B2 CoFe, temperature: 300
functional: PET-OMat, anharmonic (SCPH), static frequency at 300 K, on a structure that the potential relaxed and DFT didn't
static SCPH frequency of the lowest zone-center optical mode at room temperature using an MLIP: 236 cm⁻¹

Ag3PSe4 in Pmn21, No. 31, temperature: 300
functional: PET-MAD, anharmonic (SCPH), static frequency at 300 K, on a structure that the potential relaxed and DFT didn't
static SCPH frequency of the lowest zone-center optical mode at room temperature using an MLIP: 19 cm⁻¹

BiCd4O10B3 in Cm, No. 8, temperature: 300
functional: PET-MAD, anharmonic (SCPH), static frequency at 300 K, on a structure that the potential relaxed and DFT didn't
static SCPH frequency of the lowest zone-center optical mode at room temperature using an MLIP: -34 cm⁻¹

Mg2In7 intermetallic in P-31m, No. 162, temperature: 300
functional: PET-MAD, anharmonic (SCPH), static frequency at 300 K, on a structure that the potential relaxed and DFT didn't
static SCPH frequency of the lowest zone-center optical mode at room temperature using an MLIP: 28 cm⁻¹

Ti3Sn2O10 (titanium tin oxide) in Cmm2, No. 35, temperature: 300
functional: PET-MAD, anharmonic (SCPH), static frequency at 300 K, on a structure that the potential relaxed and DFT didn't
static SCPH frequency of the lowest zone-center optical mode at room temperature using an MLIP: 56 cm⁻¹